## C9H9N3O4 [P-1]
r²SCAN+rVV10 results
elastic constant (C24): -2.3 GPa
elastic constant (C25): -2.4 GPa
elastic constant (C26): -1.4 GPa
elastic constant (C34): 0.4 GPa
elastic constant (C35): -11.2 GPa
elastic constant (C36): -0.7 GPa